Simulation summary

Formula  Symmetry  System  Method  Strong-absorption edge at α = 10 × 10⁴ cm⁻¹ [eV]  Optical reflectance for 589 nm light [%]  RI at 589 nm  Optical extinction coefficient at a wavelength of 589 nm  RI at 193 nm  Optical extinction coefficient at a wavelength of 193 nm
double perovskite Sr2AlTaO6  Fm-3m  +2% uniaxial strain along [110], other dimensions held  DFT-PBEsol  4.376  13.82  2.184  0.000  2.014  0.580
CsBrF6  #166  -  DFT-r2SCAN  4.139  8.189  1.802  0.000  1.383  0.315